HSEsol predicts that a slab cut parallel to the (001) plane of AuAgIn (about 9 Å thick, with Sn for the outermost Au) (remark: doubtful) has a work function Φ of 4.1 eV. MACE-MPA-0 (machine-learned potential) gives a neutral Cd vacancy in PbCdSe2 [R3m] (28-atom cell, from the pure elements) (remark: doubtful: it includes the strain energy of another functional's geometry) a defect formation energy of 1.7 eV. HSE12 gives an antimony(III) telluride(110) slab [Fdd2, #43] (9.5 Å film) a valence band maximum below the vacuum level of 4.8 eV. DFT-LDA predicts that BeZnCuGaS4 [I-4] has a hole effective mass (harmonic mean over directions) of 0.509 m₀. hybrid DFT (HSE06) gives neutral antisite titanium on the scandium sublattice in ScTi2Al4 [I4/mmm, #139] (28-atom cell, from the pure elements) (remark: doubtful: it includes the strain energy of another functional's geometry) a defect formation energy of 0.8 eV. SevenNet-l3i5 (machine-learned potential) predicts that Al2SbBi [I-42d, #122] has a mean atomic volume of 32 Å³ per atom. hybrid DFT (HSE06) predicts that a layered antiperovskite Na4OI2(100) slab (4.6 Å film) has a mean nearest-neighbour distance of 2.511 Å, an extent of the slab's atomic coordinates along the surface normal of 3.005 Å and a shortest interatomic distance of 2.209 Å. optB88-vdW predicts that NbMoCuAl3 [P6_3mc, #186] has a theoretical band gap Eg of 0.0 eV. hybrid DFT (HSE06) predicts that Pt substituting for Co in MgZrIrCo [F-43m] (1 in 8) has a mean density of states in a window of roughly ±0.4 eV centred on EF of 0.355 states/eV per atom, a spin polarization near the Fermi level of -0.42 % and a highest spin moment of any atom of 1.641 μB. DFT (r2SCAN) gives neutral antisite gallium on the zinc sublattice (site 3 of 3) in La2Zn4GaAl3 [P-4m2, #115] (30-atom cell) a mean density of states in a window of roughly ±0.4 eV centred on EF of 0.272 states/eV per atom. hybrid DFT (HSE06) predicts that YCu2O4 [I4_1/a, #88] has a net spin moment of 0.1 μB per atom. WC gives an InSn2(001) slab [I4/mmm, #139] (14.7 Å film) a work function Φ of 3.9 eV.